DFT results

| Crystal | Space group | System | Method | Remark | Result |
|---|---|---|---|---|---|
| SrMnTeO6 | P312 | at 300 K | r2SCAN+U | - | grain-interior phonon thermal conductivity parallel to a at 100 nm grain size 8.3 W/(m K); κ_L along b in a single 100 nm grain 8.3 W/(m K); lattice contribution to the thermal conductivity along c within one grain of size 100 nm 3.7 W/(m K) |
| LaCO | C2/m | conduction electrons | HSE06+SOC | - | thermopower at 300 K for a doping level of 1e+18 cm⁻³ -632 μV/K; thermopower at 300 K for a doping level of 1e+19 cm⁻³ -434 μV/K; thermopower at 300 K for a doping level of 1e+20 cm⁻³ -240 μV/K; thermopower at 300 K for a doping level of 1e+21 cm⁻³ -70 μV/K |
| Ga4SnSb2Se | I-42m | holes | HSE06+SOC | - | thermopower at 300 K for a doping level of 1e+18 cm⁻³ 391 μV/K; thermopower at 300 K for a doping level of 1e+19 cm⁻³ 214 μV/K; thermopower at 300 K for a doping level of 1e+20 cm⁻³ 90 μV/K; thermopower at 300 K for a doping level of 1e+21 cm⁻³ 37 μV/K |
| HgGeSe | P3m1 | conduction electrons | r2SCAN+SOC | The undoped crystal's own electrons and holes change the coefficient by 10 μV/K or more up to 10¹⁹ per cm³ at 300 K, up to 10¹⁹ at 600 K and up to 10²⁰ at 900 K, and the second set's often at heavier doping and lower temperature too. Those values hang on the gap, and on giving electrons and holes the same relaxation time. r2SCAN usually makes a gap too narrow. HSE06 gives these bands a gap of 0.20 eV | thermopower at 300 K for a doping level of 1e+18 cm⁻³ -98 μV/K; thermopower at 300 K for a doping level of 1e+19 cm⁻³ -225 μV/K; thermopower at 300 K for a doping level of 1e+20 cm⁻³ -91 μV/K; thermopower at 300 K for a doping level of 1e+21 cm⁻³ -31 μV/K |
| Ga2S3 | Imm2 | at 600 K | r2SCAN | - | grain-interior phonon thermal conductivity parallel to a at 100 nm grain size 6.7 W/(m K); κ_L along b in a single 100 nm grain 3.0 W/(m K); lattice contribution to the thermal conductivity along c within one grain of size 100 nm 2.5 W/(m K) |
| SrGa2B2O7 | Cmcm | holes | r2SCAN+SOC | The holes are so heavy that they may hop rather than move in bands, which the calculation assumes | thermopower at 300 K for a doping level of 1e+18 cm⁻³ 759 μV/K; thermopower at 300 K for a doping level of 1e+19 cm⁻³ 561 μV/K; thermopower at 300 K for a doping level of 1e+20 cm⁻³ 364 μV/K; thermopower at 300 K for a doping level of 1e+21 cm⁻³ 177 μV/K |
| Ca2LaSbO6 | P21/c | - | r2SCAN | - | static ε_r 31.9 |
| ZrP2O6F2 | P-3m1 | p-type carriers | r2SCAN+SOC | - | thermopower at 600 K for a doping level of 1e+18 cm⁻³ 717 μV/K; thermopower at 600 K for a doping level of 1e+19 cm⁻³ 518 μV/K; thermopower at 600 K for a doping level of 1e+20 cm⁻³ 320 μV/K; thermopower at 600 K for a doping level of 1e+21 cm⁻³ 127 μV/K |
| Sr3Fe2PdO9 | P-3m1 | - | r2SCAN+U | has imaginary modes; without LO-TO splitting | top zone-centre optical mode 640 cm^-1 |
| BaRhCuZn | R3m | - | r2SCAN | - | resistivity temperature coefficient α at 300 K 0.34 % per K; ρ(77 K) 4.4 micro-ohm cm; 300 K resistivity of a 8 nm line along the most conductive of the three axes 27 micro-ohm cm; electronic mean free path λ at T = 300 K weighted by contribution to the current 7.4 nm; τ_Drude (300 K) 12 fs; electronic contribution to the thermal conductivity at 300 K (Wiedemann–Franz law) 35 W/(m K) |
| C8H10K2N2Zn | C2/c | p-type carriers | r2SCAN+SOC | - | thermopower at 300 K for a doping level of 1e+18 cm⁻³ 674 μV/K; thermopower at 300 K for a doping level of 1e+19 cm⁻³ 475 μV/K; thermopower at 300 K for a doping level of 1e+20 cm⁻³ 276 μV/K; thermopower at 300 K for a doping level of 1e+21 cm⁻³ 68 μV/K |
| MgP4 | P21/c | - | r2SCAN | - | static ε_r 12.2 |